Computed values

Formula & Space group & System & Method & Bulk modulus [GPa] \\
\hline
SrSn₃ & Pm3̄m & - & GGA-PBEsol & 48 \\
TiSiO₄ & Cmmm & lattice fixed to that of GeSiO₄ & GGA-PBEsol & 334 \\